cubic AuInZr (F4̄3m) was studied in DFT-r2SCAN, where its shear modulus (Hill average) equals 55.61 GPa, its Young's modulus (Hill average) equals 144.3 GPa, its elastic constant C11 equals 178.2 GPa, its elastic constant C12 equals 89.11 GPa and its elastic constant C44 equals 64.52 GPa.
Within DFT-HSE06, cubic InMnPtRh (F4̄3m) (remark: doubtful: the cell is unstable against strain in DFT) is found to have a shear modulus (Hill average) of 55.20 GPa, a Young's modulus (Hill average) of 148.9 GPa, an elastic constant C11 of 194.2 GPa, an elastic constant C12 of 148.6 GPa, an elastic constant C44 of 98.35 GPa and a Poisson's ratio (Hill average) of 0.348.
Within PET-OMat-S (machine-learned potential), hexagonal Rh₃Sn₂Y (P6mm) is found to have a shear modulus (Hill average) of 61.81 GPa, a Young's modulus (Hill average) of 158.5 GPa, an elastic constant C11 of 198.9 GPa, an elastic constant C12 of 68.34 GPa, an elastic constant C13 of 78.07 GPa and an elastic constant C33 of 253.5 GPa.
Lu3S2 (R-3m) was studied in PET-OMat-S (machine-learned potential), where its shear modulus (Hill average) equals 46.17 GPa, its Young's modulus (Hill average) equals 116.0 GPa, its elastic constant C11 equals 138.8 GPa, its elastic constant C12 equals 36.13 GPa, its elastic constant C13 equals 57.65 GPa and its elastic constant C33 equals 133.2 GPa.
orthorhombic Cd₃S₂Se₂TeZn₂ (Imm2) was studied in DFT-PBEsol, where its shear modulus (Hill average) equals 19.99 GPa, its Young's modulus (Hill average) equals 53.65 GPa, its highest zone-centre vibration of the computed cell equals 310.2 cm⁻¹, its energy of mixing from Cd3Zn2Se4Te and Cd3Zn2S4Te in the Imm2 structure equals -1.015 meV/atom, its Poisson's ratio (Hill average) equals 0.342 and its longitudinal speed of sound in a polycrystal equals 3.931 km/s.
MoNi2P2 (P-3m1) was studied in DFT-PBEsol, where its shear modulus (Hill average) equals 70.77 GPa, its Young's modulus (Hill average) equals 191.3 GPa, its elastic constant C11 equals 317.8 GPa, its elastic constant C12 equals 173.9 GPa, its elastic constant C13 equals 162.1 GPa and its elastic constant C33 equals 298.4 GPa.
hexagonal CMgZr₂ (P6₃/mmc) was studied in MACE-MPA-0 (machine-learned potential), where its shear modulus (Hill average) equals 27.17 GPa, its Young's modulus (Hill average) equals 72.68 GPa, its elastic constant C11 equals 146.9 GPa, its elastic constant C12 equals 97.63 GPa, its elastic constant C13 equals 33.69 GPa and its elastic constant C33 equals 93.90 GPa.
Within DFT-r2SCAN, trigonal BaO₆TeW (P3) is found to have a shear modulus (Hill average) of 17.45 GPa, a Young's modulus (Hill average) of 46.68 GPa, an elastic constant C11 of 100.5 GPa, an elastic constant C12 of 77.74 GPa and an elastic constant C13 of 28.85 GPa.
monoclinic As₂BaHfO₈ (C2/m) was studied in MACE-MPA-0 (machine-learned potential), where its shear modulus (Hill average) equals 32.57 GPa, its Young's modulus (Hill average) equals 80.90 GPa, its Poisson's ratio (Hill average) equals 0.242, its longitudinal speed of sound in a polycrystal equals 4.413 km/s, its transverse speed of sound in a polycrystal equals 2.575 km/s and its elastic Debye temperature equals 332.5 K.
Within PET-MAD-S 1.6 (machine-learned potential), AgCu2In (Ama2) is found to have a shear modulus (Hill average) of 31.74 GPa, a Young's modulus (Hill average) of 86.08 GPa, a Poisson's ratio (Hill average) of 0.356, a longitudinal speed of sound in a polycrystal of 3.878 km/s, a transverse speed of sound in a polycrystal of 1.834 km/s and an elastic Debye temperature of 247.0 K.
Within SevenNet-0 (machine-learned potential), tetragonal Ba₃Cu₂O₄Se₂Sr (I4mm) is found to have a shear modulus (Hill average) of 28.50 GPa, a Young's modulus (Hill average) of 73.34 GPa, a highest zone-centre vibration of the computed cell of 405.4 cm⁻¹, an energy of mixing from Ba2CuO2Se and Sr2CuO2Se in the P4/mmm structure of 5.889 meV/atom, a Poisson's ratio (Hill average) of 0.287 and a longitudinal speed of sound in a polycrystal of 4.061 km/s.
Within Stillinger-Weber (force field), rhombohedral Cd₄HgSTe₄ (R3m) is found to have a shear modulus (Hill average) of 21.05 GPa, a Young's modulus (Hill average) of 54.76 GPa, an elastic constant C11 of 76.08 GPa, an elastic constant C12 of 31.88 GPa, an elastic constant C13 of 29.19 GPa and an elastic constant C33 of 79.77 GPa.
cubic CrO₄Sn (P2₁3) was studied in CHGNet 0.3.0 (machine-learned potential), where its shear modulus (Hill average) equals 6.95 GPa, its Young's modulus (Hill average) equals 19.20 GPa, its elastic constant C11 equals 43.35 GPa, its elastic constant C12 equals 19.00 GPa, its elastic constant C44 equals 4.68 GPa and its Poisson's ratio (Hill average) equals 0.382.
Within SevenNet-l3i5 (machine-learned potential), K2LaBiS4 (P2/m) is found to have a shear modulus (Hill average) of 19.81 GPa, a Young's modulus (Hill average) of 50.62 GPa, a Poisson's ratio (Hill average) of 0.278, a longitudinal speed of sound in a polycrystal of 4.006 km/s, a transverse speed of sound in a polycrystal of 2.223 km/s and an elastic Debye temperature of 240.8 K.
tetragonal CuGeTi₂ (P4/mmm) was studied in PET-OMat-S (machine-learned potential), where its shear modulus (Hill average) equals 48.76 GPa, its Young's modulus (Hill average) equals 129.4 GPa, its elastic constant C11 equals 160.6 GPa, its elastic constant C12 equals 89.36 GPa, its elastic constant C13 equals 114.0 GPa and its elastic constant C33 equals 181.3 GPa.
orthorhombic Al₃AsNP (Imm2) was studied in DFT-r2SCAN, where its shear modulus (Hill average) equals 59.79 GPa, its Young's modulus (Hill average) equals 151.3 GPa, its Poisson's ratio (Hill average) equals 0.265, its Vickers hardness (empirical estimate) equals 9.028 GPa and its longitudinal speed of sound in a polycrystal equals 7.579 km/s.
Within SevenNet-0 (machine-learned potential), tetragonal Cu₄GeMg₂Zr (P4/mmm) is found to have a shear modulus (Hill average) of 24.88 GPa, a Young's modulus (Hill average) of 68.37 GPa, an elastic constant C11 of 129.4 GPa, an elastic constant C12 of 56.25 GPa, an elastic constant C13 of 82.39 GPa and an elastic constant C33 of 113.1 GPa.
orthorhombic HfN₂Zr₂ (Immm) was studied in PET-MAD-S 1.6 (machine-learned potential), where its shear modulus (Hill average) equals 113.5 GPa, its Young's modulus (Hill average) equals 278.7 GPa, its Poisson's ratio (Hill average) equals 0.228, its longitudinal speed of sound in a polycrystal equals 6.012 km/s, its transverse speed of sound in a polycrystal equals 3.568 km/s and its elastic Debye temperature equals 482.5 K.
orthorhombic Ge₄Nb₃Ti₄Zr (Amm2) was studied in PET-OMat-S (machine-learned potential), where its shear modulus (Hill average) equals 72.01 GPa, its Young's modulus (Hill average) equals 184.4 GPa, its highest zone-centre vibration of the computed cell equals 342.9 cm⁻¹, its energy of mixing from NbTiGe and ZrTiGe in the I4/mmm structure equals -1.784 meV/atom, its Poisson's ratio (Hill average) equals 0.280 and its longitudinal speed of sound in a polycrystal equals 5.824 km/s.
Within PET-MAD-S 1.6 (machine-learned potential), tetragonal BN₂Na₂Rb (I4/mmm) is found to have a shear modulus (Hill average) of 18.93 GPa, a Young's modulus (Hill average) of 49.79 GPa, an elastic constant C11 of 81.42 GPa, an elastic constant C12 of 22.21 GPa, an elastic constant C13 of 30.66 GPa and an elastic constant C33 of 74.43 GPa.
tetragonal Ga₄GeSiTe₂ (I4̄) was studied in PET-OMat-S (machine-learned potential), where its shear modulus (Hill average) equals 27.49 GPa, its Young's modulus (Hill average) equals 68.29 GPa, its highest zone-centre vibration of the computed cell equals 365.6 cm⁻¹, its energy of mixing from Ga2SiTe and Ga2GeTe in the I-42d structure equals 1.112 meV/atom, its Poisson's ratio (Hill average) equals 0.242 and its longitudinal speed of sound in a polycrystal equals 4.085 km/s.
Within MACE-MPA-0 (machine-learned potential), trigonal Mo₂Nb₄W₃ (P3̄m1) is found to have a shear modulus (Hill average) of 91.03 GPa, a Young's modulus (Hill average) of 246.1 GPa, an elastic constant C11 of 396.1 GPa, an elastic constant C12 of 205.9 GPa, an elastic constant C13 of 232.6 GPa and an elastic constant C33 of 352.3 GPa.
Al2B2AsP3 (Pm) was studied in PET-OMat-S (machine-learned potential), where its shear modulus (Hill average) equals 63.86 GPa, its Young's modulus (Hill average) equals 159.0 GPa, its highest zone-centre vibration of the computed cell equals 683.8 cm⁻¹, its energy of mixing from AlBP2 and AlBAs2 in the Pmn21 structure equals -17.48 meV/atom, its Poisson's ratio (Hill average) equals 0.245 and its Vickers hardness (empirical estimate) equals 9.643 GPa.
Within DFT-PBEsol, cubic ordered Mg₀.₇₅Hg₀.₂₅S (P4̄3m) is found to have a shear modulus (Hill average) of 17.45 GPa, a Young's modulus (Hill average) of 47.61 GPa, an elastic constant C11 of 71.28 GPa, an elastic constant C12 of 52.27 GPa and an elastic constant C44 of 26.17 GPa.
Within PET-OMat-S (machine-learned potential), trigonal Ge₂S₃Sr (P3̄m1) is found to have a shear modulus (Hill average) of 36.07 GPa, a Young's modulus (Hill average) of 89.55 GPa, an elastic constant C11 of 100.2 GPa, an elastic constant C12 of 29.36 GPa, an elastic constant C13 of 41.15 GPa and an elastic constant C33 of 96.07 GPa.
orthorhombic Au₆Ga₃Nb₂Ta (Cmmm) was studied in MACE-MPA-0 (machine-learned potential), where its shear modulus (Hill average) equals 19.94 GPa, its Young's modulus (Hill average) equals 56.79 GPa, its highest zone-centre vibration of the computed cell equals 173.7 cm⁻¹, its energy of mixing from NbAu2Ga and TaAu2Ga in the P4/mmm structure equals 1.688 meV/atom, its Poisson's ratio (Hill average) equals 0.424 and its longitudinal speed of sound in a polycrystal equals 3.267 km/s.
Within PET-MAD-S 1.6 (machine-learned potential), Cd2Cu4S3Se3 (P3m1) is found to have a shear modulus (Hill average) of 13.54 GPa, a Young's modulus (Hill average) of 38.08 GPa, an elastic constant C11 of 79.94 GPa, an elastic constant C12 of 59.54 GPa, an elastic constant C13 of 56.17 GPa and an elastic constant C33 of 113.5 GPa.
monoclinic CHf₄O (P2/m) was studied in MACE-MPA-0 (machine-learned potential), where its shear modulus (Hill average) equals 79.30 GPa, its Young's modulus (Hill average) equals 205.5 GPa, its Poisson's ratio (Hill average) equals 0.296, its longitudinal speed of sound in a polycrystal equals 4.586 km/s, its transverse speed of sound in a polycrystal equals 2.471 km/s and its elastic Debye temperature equals 327.2 K.
Within DFT-HSE06, CaZrIr2 (P4/mmm) is found to have a shear modulus (Hill average) of 69.25 GPa, a Young's modulus (Hill average) of 176.4 GPa, an elastic constant C11 of 246.0 GPa, an elastic constant C12 of 71.72 GPa, an elastic constant C13 of 82.97 GPa and an elastic constant C33 of 203.1 GPa.
rhombohedral ordered BaGa₀.₅Al₀.₅ (R3m) was studied in DFT-PBEsol, where its shear modulus (Hill average) equals 9.30 GPa, its Young's modulus (Hill average) equals 23.88 GPa, its elastic constant C11 equals 55.72 GPa, its elastic constant C12 equals 13.29 GPa, its elastic constant C13 equals 3.38 GPa and its elastic constant C33 equals 27.53 GPa.
Within DFT-r2SCAN, triclinic Cr₂MnSe₄ (P1̄) (remark: doubtful) is found to have a shear modulus (Hill average) of 36.23 GPa, a Young's modulus (Hill average) of 90.86 GPa, a largest spin moment on one atom of 4.393 μB, a Poisson's ratio (Hill average) of 0.254, a longitudinal speed of sound in a polycrystal of 4.454 km/s and a transverse speed of sound in a polycrystal of 2.557 km/s.
Within MACE-MPA-0 (machine-learned potential), tetragonal N₄Sc₂SnZn (I4̄) is found to have a shear modulus (Hill average) of 41.60 GPa, a Young's modulus (Hill average) of 112.3 GPa, an elastic constant C11 of 153.5 GPa, an elastic constant C12 of 102.4 GPa, an elastic constant C13 of 109.7 GPa and an elastic constant C33 of 182.2 GPa.